Simulation summary

Calculations on a neutral Zr vacancy (3-fold site) in Zr4C3P (R-3m) (32-atom cell) with r²SCAN (remark: doubtful: a label or description may not fit the structure that was computed) yield an average outward displacement of the defect's nearest neighbors of 0.135 Å.
With GGA-PBEsol, we obtain for neutral V_Te (4-fold site) in Sr2Bi2O2Te3 (C2/m) (27-atom cell, μ_i = μ_i(pure element)) a formation energy of 1.7 eV.
With GGA-PBEsol, we obtain for a (11-20)-oriented BaYZn2Ge2 surface (P-3m1) (t_film = 6.4 Å) an E_vac − E_F of 3.7 eV.
Calculations on In7As4Sb3 (R3) with optPBE-vdW yield a formation enthalpy of -0.2 eV per atom.
With GGA-PBEsol, we obtain for MnNi2 (I41/amd) (remark: without LO-TO splitting) a highest phonon wavenumber at q = 0 (without LO–TO splitting) of 309 cm^-1.
With HISS, we obtain for a (100)-oriented EuPdGe3 surface (I4mm) (t_film = 8.9 Å) an E_vac − E_F of 4.3 eV.
With r²SCAN, we obtain for MgZn5S3Te3 (P3m1) an a of 4.110 Å and a unit cell dimension c of 20.06 Å.
With MS-B86bl, we obtain for Mo substituting for V in Ca2VIr3 (P63/mmc) (1 in 6) a DOS within ~0.4 eV of E_F of 0.711 states/eV per atom.
Calculations on a (100)-oriented ordered Zr0.5Ti0.5Si2 surface (Pmma) (t_film = 7.2 Å) with r²SCAN+D3(BJ) yield a surface formation energy of 2.0 J/m^2.
Calculations on a slab model of the (001) surface of VW (around 9 Å thick, {110} surface in the parent cubic setting, substitutional Ti on the outermost V sites) with WC yield a DOS within ~0.2 eV of E_F of 1.048 states/eV per atom.
Calculations on neutral V_La (site 4 of 5) in MgLa12In3 (P4/mmm) (32-atom simulation cell) with GGA-PBEsol yield a DOS within ~0.4 eV of E_F of 1.287 states/eV per atom.
With HSE06, we obtain for Pb_In (8-fold site) in ordered In0.5Al0.5As (Amm2) (1 of 12 replaced) a DOS within ~0.4 eV of E_F of 0.249 states/eV per atom.
With GGA-PBEsol, we obtain for neutral V_Sr in ordered SrAu2In0.5Ga1.5 (P-4m2) (30-atom simulation cell) a DOS within ~0.4 eV of E_F of 0.451 states/eV per atom.
With GGA-PBEsol, we obtain for Y6AlSb2 (P-62m) a wavenumber of the lowest-lying optical phonon at the Brillouin zone centre (negative if imaginary) of 44.86 cm^-1.
With GGA-PBEsol, we obtain for LaNiAu2 (Cmcm) a volume per atom of 19 Å3/atom.
With r²SCAN, we obtain for RuIrCuAl (P4mm) a DOS within ~0.4 eV of E_F of 0.729 states/eV per atom.
Calculations on Sr4SiGe3F4 (Pm) with GGA-PBEsol (remark: doubtful) yield an effective mass of electrons of 0.10 m0.
Calculations on Se_Te (site 2 of 3) in Sc5Te8 (C2/m) (1 of 16 replaced) with r²SCAN yield an a of 13.68 Å, a length of lattice vector b of 8.241 Å, a unit cell dimension c of 9.762 Å, an average of the 3 shortest interatomic distances from the doping site of 2.630 Å and a relative change in volume per atom of -0.642 %.
Calculations on an ultrathin sheet of TaMo2S3Se3 (Cm) (2L) with rVV10 yield a DOS within ~0.2 eV of E_F of 0.406 states/eV per atom.
Calculations on Sb substituting for As in In4P3As (Pmm2) (1 in 4) with PET-OMat-S (machine-learned potential) yield a substitutional energy of 0.5 eV.
With r²SCAN+rVV10, we obtain for Si_Al (site 2 of 2) in ordered In0.25Ga0.25Al0.5P (I-4) (1 of 10 replaced) a calculated maximum bandgap in the neighbourhood of the Fermi energy of 1.859 eV and a calculated E_LUMO − E_HOMO of 0.000 eV.
With GGA-PBEsol, we obtain for SrPtIn (P213) a volume per atom of 28 Å3/atom.
Calculations on Ga8Al2N4As3P3 (Pm) with SevenNet-l3i5 (machine-learned potential) yield a B_0 of 88 GPa.
With HSE06, we obtain for neutral V_Ag in Sc4AgCu2Zn (R-3m) (32-atom cell, μ_i = μ_i(pure element)) (remark: doubtful: it includes the strain energy of another functional's geometry) a formation energy of 1.2 eV.